Simulation summary

| Crystal | Symmetry | Method | Average QTAIM charge of Ca [e] | Average QTAIM charge of La [e] | Average QTAIM charge of Br [e] |
|---|---|---|---|---|---|
| monoclinic LaCaBr₄ | C2/c, #15 | r²SCAN+rVV10 | 1.59 | 1.47 | -0.77 |